Within HSE06, Ga migration by the interstitial mechanism in ZrO2 (monoclinic, charge +1) (remark: this method missed its lab check) is found to have a migration barrier along [1 0 1] of 2.57 eV.

A C atom occupying a P lattice site in Sr2ZnP2 in Cmc2_1 (on the 4a site, fractional coordinates 0, 0.17, 0.72) was studied in r2SCAN+rVV10 with HSE06 band edges, where its unpaired electron count at charge 0 equals 1 and its unpaired electron count at charge -1 equals 0.00.

Within HSE06, C on O's site next to Ca on Ga's site in beta-Ga2O3 in C2/m (remark: the host may rearrange around C_O–Ca_Ga(+3); C_O–Ca_Ga(+3) may not be converged; the host may rearrange around C_O–Ca_Ga(+1)) is found to have a transition level ε(3+/+) measured from the VBM of 2.48 eV and a transition level ε(3+/+) measured down from the CBM of 1.71 eV.

Within r2SCAN with HSE06 band edges, a native O interstitial in Sr7Hf(BO3)6 in R-3 (optimal growth conditions for forming the defect) (remark: further charges may be stable) is found to have an E_form (E_F at midgap) of 1.07 eV.

Within r2SCAN, the (10-11) surface of Zr5Al3 in P63/mcm (ending in Zr over Al) is found to have an out-of-plane displacement of outer zirconium atoms (positive away from the slab centre) of -0.43 Å.

Within r2SCAN+rVV10, the (010) surface of VOF3 in P21/c (ending in O over F and F) is found to have an isotropic surface stress f (tensile positive) of 0.1 N/m.

Cr on Sc's site in YSc5N6 in C2/m (site 4h at 0 0.17 0.5, in the growth that favours it most) was studied in r2SCAN with HSE06 band edges, where its E_form (E_F at midgap) equals 0.35 eV.

Within r2SCAN+rVV10 with HSE06 band edges, Ge on Sb's site in orthorhombic Sb2Se3 in Pnma (site 4c at 0.36 0.25 0.96, in the growth that favours it most) is found to have an E_form (E_F at midgap) of 0.31 eV.

Within r2SCAN with HSE06 band edges, Mg on Ga's site in GaAl3N4 in P-43m (in the growth that favours it most) (remark: further charges may be stable) is found to have an E_form (E_F at midgap) of 0.97 eV.

Within r2SCAN, CrGa(10-11) in R-3m (terminated by 2 Ga over CrGa2 and, on the other side, terminated by Cr over Cr2Ga) is found to have an avg. surface energy γ_s of 1.43 J/m² and an isotropic part of the mean tensile surface stress of 1.6 N/m.

Within HSE06, the F–Ge complex (F_O–Ge_In) in bixbyite In2O3 in Ia-3 is found to have a binding energy of the complex for Fermi level at the host's own trapped hole's level (positive if bound) of -0.23 eV, a binding energy of the complex for Fermi level in the middle of the gap (positive if bound) of -0.23 eV, a binding energy of the complex for Fermi level at the conduction band minimum (positive if bound) of -0.23 eV and a binding energy of the complex for neutral defects (positive if bound) of -0.23 eV.

A La atom occupying a Sr lattice site in SrAgAsO4 in Cmcm was studied in HSE06, where its transition level ε(+/0) measured from the VBM equals 3.07 eV and its donor ionization energy (+/0) equals 0.06 eV.

Within HSE06, a P atom occupying a S lattice site in KDyS2 in R-3m (remark: further charges may be stable; 4f levels left out) is found to have a transition level ε(3+/+) measured from the VBM of 0.61 eV, a transition level ε(3+/+) measured down from the CBM of 2.61 eV, a transition level ε(+/0) measured from the VBM of 0.99 eV, a donor ionization energy (+/0) of 2.22 eV, an acceptor ionization energy (0/-) of 1.30 eV and a transition level ε(0/-) measured down from the CBM of 1.92 eV.

Within r2SCAN, B and Co on each other's sites in Co23B6 in Fm-3m (charge: 0) (remark: ends as another defect, in which an exchanged atom lies far from the site that it was given) is found to have a formation energy of a pair of neighbouring anti-site defects of 1.26 eV.

Within r2SCAN, the Al–Y complex (Al_Hf–Y_Hf) in monoclinic HfO2 is found to have a metastable transition level ε(-/2-) measured from the VBM of 0.64 eV.

IO2F(001) in P2_12_12_1 (terminated by O over F, from the bulk band edges) was studied in r2SCAN+rVV10, where its electron affinity χ equals 5.70 eV.

Within r2SCAN, LaScGe(103) in I4/mmm (terminated by a half-occupied layer of Sc over Ge) is found to have an out-of-plane displacement of outer scandium atoms (positive away from the slab centre) of -0.12 Å.

Within r2SCAN+rVV10, YSBr in Pmmn is found to have a centre-to-centre layer separation in the crystal of 8.01 Å and a closest atomic contact between neighboring layers of 3.84 Å.

Within r2SCAN, the (01-12) surface of CdCN2 in R-3m (ending in N over CdC) is found to have an E − E_VBM of occupied surface states of 0.25 eV, a surface LUMO depth below the bulk conduction band minimum of 0.40 eV and an isotropic surface stress f (tensile positive) of 0.5 N/m.

The (0001) surface of Sr3Cu2Zn2As4 in P-3m1 (ending in Zn over As) was studied in r2SCAN, where its E_surf equals 0.52 J/m².

A Mg antisite on the Te site in MgTeO4 in P2/c was studied in r2SCAN with HSE06 band edges (remark: further charges may be stable), where its unpaired electron count at charge 0 equals 0.00, its unpaired electron count at charge -1 equals 1 and its unpaired electron count at charge -2 equals 2.

Within r2SCAN, TmCo3B2(0001) in P6/mmm (terminated by TmB2 over 3 Co) is found to have an electron work function of 3.26 eV.

A vacant Dy site in Dy2ZnS4 in Pnma (4c site (0.23, 0.25, 0.49), most favorable growth conditions for this defect) was studied in r2SCAN with HSE06 band edges, where its E_form (E_F at midgap) equals 2.02 eV.

BaLaAgSe2S(130) in Cmcm (terminated by Ag over BaS) was studied in r2SCAN+rVV10, where its E − E_VBM of occupied surface states equals 0.19 eV and its isotropic surface stress f (tensile positive) equals 0.6 N/m.